DFT results

crystal & symmetry & case & observed & functional & remark & result \\
\hline
Fe3RhCo2 & P4/mmm & - & - & DFT-HSE06 & - & net magnetization 2.44 Bohr magnetons per atom \\
Sn$_3$HfS$_3$Se$_5$ & P3m1, no. 156 & neutral Se vacancy defect (site 3 of 5), supercell size: 36 atoms & - & HSE06+D3(BJ) & - & computed maximum gap around the Fermi energy 0.750 eV; computed energy gap between occupied and unoccupied states 0.750 eV \\
SnPb$_4$S$_4$Se & C2/m, no. 12 & neutral O at an interstitial site, 30-atom supercell, referenced to the pure elements & - & DFT-r2SCAN & - & energy of formation -0.34 eV \\
Bi$_2$CaF$_8$ & I4/mmm, no. 139 & - & - & SevenNet-0 (machine-learned potential) & - & Hill shear modulus 24.89 GPa; VRH Young's modulus 66.64 GPa; elastic constant C$_{11}$ 113.4 GPa; elastic constant C$_{12}$ 66.47 GPa; elastic constant C$_{13}$ 38.80 GPa; elastic constant C$_{33}$ 108.1 GPa \\
Sr$_2$CuO$_3$ (distrontium copper trioxide) & Immm, no. 71 & - & - & PBEsol+DMFT & - & maximum dynamically screened moment of a d shell in the paramagnetic state 0.140 μ_B; max. instantaneous d moment 0.760 μ_B \\
PdPt$_5$Ge$_2$Si & Amm2, no. 38 & (010) surface, thickness t = 5.7 Å & - & DFT-PBEsol & - & surface formation energy 1.58 J m⁻² \\
Zr$_3$Hf$_2$YN$_6$ & C2/m, no. 12 & (100) surface, thickness t = 20.6 Å & - & SevenNet-l3i5 (machine-learned potential) & - & surface formation energy 1.32 J m⁻² \\
Zr$_3$CN$_2$ & P$\bar{6}$m2, no. 187 & neutral interstitial C, supercell size: 36 atoms & - & DFT-r2SCAN & - & D(E) averaged from about 0.4 eV below to about 0.4 eV above E$_F$ 0.262 states/eV per atom \\
Nb$_2$S & C2/m, no. 12 & Cl-on-S substitution (site 1 of 2), 1 out of 12 & - & DFT-HSE06 & doubtful: it includes the strain energy of another functional's geometry & substitution energy 1.85 eV \\
GaCrAg$_2$F$_8$ & Cmmm, no. 65 & neutral Ag vacancy defect, supercell size: 24 atoms & - & DFT-PBEsol & - & computed maximum gap around the Fermi energy 1.640 eV; computed energy gap between occupied and unoccupied states 0.000 eV \\
Y$_2$CaAs$_2$ & P4/mbm, no. 127 & (101) surface, thickness t = 10.5 Å & - & HISS & - & computed minimum direct band gap 0.225 eV \\
Bi$_2$MnS$_4$ & P$\bar{1}$, no. 2 & Sb-on-Mn substitution (site 2 of 2), 1 out of 4 & - & MS0 & not the ground state; doubtful: it includes the strain energy of another functional's geometry & substitution energy 2.38 eV \\
CuYbSb & P6$_3$/mmc, no. 194 & Ag-on-Cu substitution, 1 out of 8 & - & DFT (LDA) & doubtful & D(E) averaged from about 0.4 eV below to about 0.4 eV above E$_F$ 0.096 states/eV per atom \\
Pd$_7$Sr$_3$Si$_2$ & C2/m, no. 12 & As-on-Si substitution, 1 out of 6 & - & DFT-r2SCAN & - & D(E) averaged from about 0.4 eV below to about 0.4 eV above E$_F$ 0.374 states/eV per atom \\
FeYGe & I4/mmm, no. 139 & (100) surface, thickness t = 6.0 Å & - & DFT-PBEsol & - & surface formation energy 1.71 J m⁻² \\
chalcopyrite AgInS2 & I-42d & Cu substituting for Ag, 1 in 8 & - & DFT-r2SCAN & - & substitution energy -0.11 eV \\
Ir$_2$MnHf & Pmmm, no. 47 & - & - & DFT-r2SCAN & - & D(E) averaged from about 0.4 eV below to about 0.4 eV above E$_F$ 0.323 states/eV per atom; maximum site-projected spin moment 3.968 μ_B \\
In$_3$PtSc$_4$ & P4/mmm, no. 123 & - & - & MACE-MPA-0 (machine-learned potential) & - & mean atomic volume 21.6 Å³/atom \\
ZnIr$_5$W$_4$ & P4/mmm, no. 123 & - & - & DFT-r2SCAN & - & computed band gap 0.00 eV \\
Nb4CoAs & P4/mcc & (101) surface, 3.9 Å film & - & DFT-PBEsol & - & vacuum work function 4.16 eV \\
Y$_6$SiS$_5$ & C2/m, no. 12 & In-on-Y substitution (site 1 of 2), 1 out of 18 & - & DFT-r2SCAN & - & a-axis lattice constant 6.886 angstrom; unit-cell parameter b 11.94 angstrom; cell length c 6.870 angstrom; mean dopant–neighbour distance over the 6 closest atoms 2.936 angstrom; relative change in volume per atom 1.484 % \\
CaMn2Bi2 & P-3m1 & neutral Mn-on-Bi antisite, 30-atom cell & - & DFT (LDA) & doubtful: the moment doesn't fit the electron count, so bands are partly filled on this k-mesh & computed energy gap between occupied and unoccupied states 0.000 eV \\
rock-salt CaSe & Fm-3m & - & a = 5.91 Å (host lattice for dilute Eu2+ doping), density = 3.8 g/cm³ (cubic, 298 K) & DFT-PBEsol & - & a-axis lattice constant 5.876 angstrom; volumetric mass density 3.898 g/cm^3; average nearest-neighbor distance 2.938 angstrom; average distance between Ca and its 6 nearest neighbours 2.938 angstrom \\
MgCd3HgTe5 & Cm & (010) surface, 6.9 Å film & - & rMS-RPBEl & - & ionisation energy 5.21 eV \\
SrPS4 & P-1 & (110) surface, 10.8 Å film & - & r2SCAN+rVV10 & - & ionisation energy 6.31 eV \\
PtPd3Te8 & P-3m1 & (10-10) surface, 3.5 Å film & - & DFT-HSE06 & - & computed band gap 0.53 eV \\
Ga$_2$In$_3$Te$_3$Se$_2$ & I4/mmm, no. 139 & - & - & optPBE-vdW & - & D(E) averaged from about 0.2 eV below to about 0.2 eV above E$_F$ 0.410 states/eV per atom \\
Ni$_6$BSn$_2$ & Fm$\bar{3}$m, no. 225 & (111) surface, thickness t = 13.0 Å & - & DFT-HSE06 & - & computed band gap 0.00 eV \\
Bi$_2$FeF$_8$ & C2/m, no. 12 & (110) surface, thickness t = 11.5 Å & - & DFT-PBEsol & - & ionisation energy 3.73 eV \\
Ga$_3$PtRu$_2$ & Cmmm, no. 65 & - & - & WC & doubtful: it includes the strain energy of another functional's geometry & ΔE$_f$ -0.48 eV/atom \\
Al$_3$Ga$_2$As$_4$Sb & Imm2, no. 44 & (010) surface, thickness t = 8.2 Å & - & r2SCAN-L & - & conduction band minimum below the vacuum level 3.99 eV \\
Co$_2$TiB$_4$ & Immm, no. 71 & neutral Co vacancy defect, 35-atom supercell, referenced to the pure elements & - & DFT-HSE06 & doubtful: it includes the strain energy of another functional's geometry & energy of formation 2.27 eV \\